## bare ruthenium(0001), reaction RuO4 → RuO3* + O* at a full inhibitor layer of butanoic acid (bound by nPrCOOH → C4H7O2* + ½ H2; 6.3 per nm²), less one molecule per cell,, 1.57 nm² surface unit cell
rev-vdW-DF2//r2SCAN+rVV10 results
remark: not checked against measurements; the inhibitors move aside, over an unknown barrier; the top may be a constrained point on the way into the layer
transition-state energy relative to the separated reactants: 0.02 eV
shift of the transition-state energy by the inhibitor, inhibited less uninhibited surface, each at its best site: 4.56 eV

## amorphous HfO2 surface with an OH density of 6.7 nm⁻², reaction [C6H5O3P]H* + Hf(NMe2)4 → [C6H5O3P]Hf(NMe2)3* + HNMe2 (Hf(NMe2)4 = tetrakis(dimethylamido)hafnium) at a full inhibitor layer of phenylphosphonic acid (bound by PhPO3H2 + OH* → PC6H5O3* + H* + H2O; 3.3 per nm²), 1.19 nm² surface unit cell
HSE06-D3(BJ)//r2SCAN+rVV10 results
remark: not checked against measurements; one patch of a glass that a learned potential made; the top may be a constrained point on the way into the layer
transition-state energy relative to the separated reactants: 0.10 eV

## bare copper(111), reaction [C6H6N]* + Ir(MeCp)(chd) → MeCp* + [C6H6N]Ir(chd) (Ir(MeCp)(chd) = (1,3-cyclohexadiene)(methylcyclopentadienyl)iridium) at a full inhibitor layer of aniline (bound by aniline → C6H6N* + ½ H2; 5.4 per nm²), less one molecule per cell,, 1.48 nm² surface unit cell
optB88-vdW//r2SCAN+rVV10 results
remark: not checked against measurements; an inhibitor lifts off the surface, over an unknown barrier; from a constrained structure, not a true saddle; includes a rearrangement of the surface; the products lie above the transition state; the top may be a constrained point on the way into the layer
transition-state energy relative to the separated reactants: 1.35 eV

## TiN(111) with θ(O) = 1 at the next N sites and θ(H) = 1/3 on top of the O, reaction O-[C6H11]* + Hf(NMe2)4 → O-Hf(NMe2)3* + [C6H11]NMe2 (Hf(NMe2)4 = tetrakis(dimethylamido)hafnium) at a full inhibitor layer of 3-hexyne (bound by hexyne + H* → C6H11*; 3.1 per nm²), 1.62 nm² surface unit cell
optB88-vdW//r2SCAN+rVV10 results
remark: not checked against measurements; from a constrained structure, not a true saddle; other bonds change too
transition-state energy relative to the separated reactants: 5.31 eV
activation energy Ea referenced to the adsorbed state: 6.21 eV

## amorphous SiO2 with 4.1 OH per nm², reaction O-[C5H10F3Si]* + HfCl4 → O-HfCl3* + [C5H10F3Si]Cl at a full inhibitor layer of (dimethylamino)dimethyl(3,3,3-trifluoropropyl)silane (bound by SiMe2(C2H4CF3)(NMe2) + H* → SiC5H10F3* + C2H7N; 2.1 per nm²), 1.45 nm² cell
optB88-vdW//r2SCAN+rVV10 results
remark: not checked against measurements; one patch of a glass that a learned potential made; the slab has a lower form
transition-state energy relative to the separated reactants: 1.35 eV
activation energy Ea referenced to the adsorbed state: 2.09 eV
reaction energy with the products still adsorbed, referenced to the separated reactants: -0.19 eV
E(separated products) − E(separated reactants): 0.71 eV

## bare amorphous Al2O3 surface, reaction HfCl4 → HfCl3* + Cl* at a full inhibitor layer of aniline (bound by aniline → C6H6N* + H*; 2.7 per nm²), 1.11 nm² surface unit cell
rev-vdW-DF2//r2SCAN+rVV10 results
remark: not checked against measurements; one patch of a glass that a learned potential made
transition-state energy relative to the separated reactants: 0.88 eV
activation energy Ea referenced to the adsorbed state: 1.92 eV
shift of the transition-state energy by the inhibitor, inhibited less uninhibited surface, each at its best site: 3.15 eV

## bare tungsten(110), reaction Ru(EtCp)2 → Ru(EtCp)* + EtCp* (Ru(EtCp)2 = bis(ethylcyclopentadienyl)ruthenium) at a full inhibitor layer of butanethiol (bound by BuSH → C4H9S* + ½ H2; 6.1 per nm²), 1.48 nm² surface unit cell
optB88-vdW//r2SCAN+rVV10 results
remark: not checked against measurements; from a constrained structure, not a true saddle; the inhibitors move aside, over an unknown barrier
transition-state energy relative to the separated reactants: 10.34 eV
activation energy Ea referenced to the adsorbed state: 10.95 eV
shift of the transition-state energy by the inhibitor, inhibited less uninhibited surface, each at its best site: 13.10 eV

## Mo native oxide, modeled as a-MoO3 with 4.1 OH/nm², reaction O-H* + MoO2Cl2 → O-MoO2Cl* + HCl at a full inhibitor layer of pyridine (bound by pyridine → C5H4N* + H*; 2.0 per nm²), less one molecule per cell,, 1.46 nm² surface unit cell
rev-vdW-DF2//r2SCAN+rVV10 results
remark: not checked against measurements; a lower path may exist; from a constrained structure, not a true saddle; one patch of a glass that a learned potential made; the constraint may raise the top
transition-state energy relative to the separated reactants: 0.09 eV
shift of the transition-state energy by the inhibitor, inhibited less uninhibited surface, each at its best site: -0.08 eV